First-principles data

cubic perovskite CsGeBr3(111) slab, a half layer of Ge termination above CsBr3, from the bulk band edges | DFT-HSE06 | VBM depth below vacuum 4.16 eV
CsTiF4(100) slab (#129), F termination above TiF, from the bulk band edges | r2SCAN+U | VBM depth below vacuum 5.16 eV
CrTaF6 (I4/mmm), (001) surface, ending in F over CrTaF4, from the bulk band edges | DFT-r2SCAN | VBM depth below vacuum 4.21 eV
Zn4B6O13(110) slab (#217), a half layer of Zn termination above 2 O, from the bulk band edges | DFT-r2SCAN | VBM depth below vacuum 7.13 eV
MnSc2TeO8(021) slab (#65), a half layer of TeO2 termination above O, from the bulk band edges | r2SCAN+U | VBM depth below vacuum 6.08 eV
KSn(C2O4)F(111) slab (#14), Sn termination above a half layer of O, O, F and K, from the bulk band edges | DFT-HSE06 | VBM depth below vacuum 6.18 eV
Ag2Nb4O11(10-14) slab (#167), 2 O termination above Nb2O, from the bulk band edges | DFT-HSE06 | VBM depth below vacuum 7.57 eV
NaHoSe2(10-14) slab (#166), NaHoSe2 termination above NaHoSe2, from the bulk band edges | DFT-HSE06 (remark: 4f levels left out) | VBM depth below vacuum 5.49 eV
SrZn2N2(10-11) slab (#164), Zn termination above N, from the bulk band edges | DFT-HSE06 | VBM depth below vacuum 3.36 eV
LaNiO2(O2) (#2), (011) slab, O termination above O, from the bulk band edges | DFT-HSE06 | VBM depth below vacuum 7.61 eV
FeHfSbO6(110) slab (#102), 3 O termination above Fe2Hf2Sb2O6, from the bulk band edges | DFT-HSE06 | VBM depth below vacuum 8.81 eV
TcP3(100) slab (#62), P termination above Tc, from the bulk band edges | DFT-r2SCAN | VBM depth below vacuum 5.14 eV